First-principles data

PBEsol gives AgTe6Ti3 (space group #148) a cell volume per atom of 25.2 Å³/atom. PBEsol predicts that Ga5In3Sb9Ti (space group #1) (close pair) (remark: doubtful: the moment doesn't fit the electron count, so bands are partly filled on this k-mesh) has a net spin magnetization integrated over the cell of 1.805 Bohr magnetons and a largest atomic spin magnetic moment of 0.755 Bohr magnetons. HSE06 predicts that the α-rhombohedral boron (10-11) surface (4.0 Å film) (remark: doubtful: it includes the strain energy of another functional's geometry) has a specific surface energy of 2.51 J/m^2. r2SCAN gives N-site As in N2ScZr (space group #166) (1 in 14) a cell parameter a of 3.264 angstrom, a cell parameter along the c axis of 15.99 angstrom, an average bond length at the dopant site (6 nearest neighbors) of 2.485 angstrom and a relative change in volume per atom of 5.007 %. r2SCAN predicts that the Cd4HgS4Se (0 1 0) surface (space group #44) (6.3 Å film) has an E_vac − E_CBM of 4.15 eV. PBEsol predicts that Si-site Mn in zinc silicate-II (1 in 4) has a net spin magnetization integrated over the cell of 2.999 Bohr magnetons and a largest atomic spin magnetic moment of 2.545 Bohr magnetons. PET-OMat-S (machine-learned potential) gives the NbP4Ta3 (1 0 0) surface (space group #44) (4.9 Å film) a specific surface energy of 2.14 J/m^2. PBEsol gives CrNb3 (space group #12) a bulk modulus B_0 of 196 GPa. r2SCAN+rVV10 gives CoPtSe4 (space group P1) a D(E) averaged from about 0.4 eV below to about 0.4 eV above E_F of 0.370 states/eV per atom. HSE12s predicts that AgCoZr4 (space group #123) has a D(E) averaged from about 0.2 eV below to about 0.2 eV above E_F of 0.433 states/eV per atom, an electron spin polarization in an energy window around E_F of -22.01 % and a largest atomic spin magnetic moment of 1.837 Bohr magnetons. LDA predicts that the Ga6La2Ni (3 1 1) surface (space group #225) (10.6 Å film) has a work function Φ of 3.87 eV. HSE12 gives Ge-site As (next to 2 Ge, 3 Mo, 3 Si and 2 W) in Ge3MoSiW (space group #38) (1 in 18) a D(E) averaged from about 0.4 eV below to about 0.4 eV above E_F of 0.119 states/eV per atom. r2SCAN gives Ba-site La in Au2BaO2 (space group #70) (1 in 6) a cell parameter a of 8.618 angstrom, a lattice constant b of 8.541 angstrom, a cell parameter along the c axis of 10.40 angstrom, an average bond length at the dopant site (2 nearest neighbors) of 2.422 angstrom and a relative change in volume per atom of -0.063 %. HSE06+D3 predicts that a sheet of ZrSe2 (space group R-3m) (4 layers) (remark: doubtful) has an effective mass of electrons of 0.37 mₑ. MS-B86bl gives DyPd2Pb (space group Fm-3m) a calculated VBM–CBM gap of 0.00 eV. PBEsol predicts that a neutral Sb-on-As antisite in Al6AsP3Sb2 (space group #156) (48-atom cell) has a calculated electronic gap between occupied and empty levels of 0.055 eV.